Calculated properties

L12 Ni3Co in Pm-3m, +0.8% biaxial strain in the (001) plane | PET-OMat-S (machine-learned potential) | strain energy E_s 1.020 meV/atom | average in-plane normal stress (+ tensile, − compressive) 1.834 GPa
cubic perovskite strontium metasilicate, +3% [110] uniaxial strain | TM | strain energy E_s 10.32 meV/atom | uniaxial normal stress (compression negative) 10.93 GPa
Ga2SeS in P3m1, +1.5% uniaxial strain along [1-100], other dimensions held | r²SCAN+D3(BJ) | strain energy E_s 1.778 meV/atom | uniaxial normal stress (compression negative) 1.634 GPa
Na3InI2Cl4 in P-1, +2% isotropic strain within the (001) plane | PET-OMAD-S+D3(BJ) (machine-learned potential) | strain energy E_s 1.975 meV/atom | average in-plane normal stress (+ tensile, − compressive) 0.603 GPa